Computed values

PBEsol run on Ta3Mo2Cr3N4 (space group #99), neutral vacant Ta site (site 3 of 3), 48-atom cell finished: average DOS within approximately ±0.4 eV of the Fermi level = 0.468 states/eV per atom, spin polarisation in the vicinity of the Fermi level = 5.70 %, total spin magnetic moment of the cell = 7.332 μ_B, highest spin magnetic moment among all atomic sites = 1.752 μ_B
HSE06 run on Y2Pt3AuAl4 (space group #115) finished: average DOS within approximately ±0.4 eV of the Fermi level = 0.473 states/eV per atom
r2SCAN run on SrHg2In2 (space group #139), Sn replacing In, 1 in 10 finished: average DOS within approximately ±0.4 eV of the Fermi level = 0.368 states/eV per atom
HSE12s run on Fe2ZnAl (space group #123) finished: average DOS within approximately ±0.4 eV of the Fermi level = 0.268 states/eV per atom, spin polarisation in the vicinity of the Fermi level = -33.45 %, highest spin magnetic moment among all atomic sites = 3.165 μ_B
optB88-vdW run on Pd9GaSn2 (space group P4/mmm) finished: average DOS within approximately ±0.4 eV of the Fermi level = 0.660 states/eV per atom, G_VRH = 42.10 GPa, Hill-averaged Young's modulus = 115.1 GPa, stiffness matrix element C11 = 179.3 GPa, stiffness matrix element C12 = 127.5 GPa, stiffness matrix element C13 = 126.4 GPa
LAK run on 6R-TaS2 (space group #160), I replacing S (site 1 of 4), 25% I finished: average DOS within approximately ±0.4 eV of the Fermi level = 0.514 states/eV per atom
optPBE-vdW run on La2Zn4Ge2CN (space group #12) finished: average DOS within approximately ±0.4 eV of the Fermi level = 0.271 states/eV per atom, excess enthalpy over a mechanical mixture of Cmcm LaZn2GeN and Cmcm LaZn2GeC = -9.029 meV atom⁻¹
r²SCAN+SOC run on IrPdCuGa (space group F-43m), Sn substituting for Ga, 1 in 8 finished: average DOS within approximately ±0.4 eV of the Fermi level = 0.364 states/eV per atom